compound & system & functional & remark & indium-115 quadrupolar coupling C_Q [MHz] \\
\hline
amorphous InGaZnO4 (cooled at 270 K/ps) & In atom (bonded to 5 O at 2.12 to 2.19 Å), defect-free, quenched sample 1 & LAK on r2SCAN geometries & such values missed their lab check, which had only other elements; a learned potential made the glass; the sign means little, as η is near 1 & -170 \\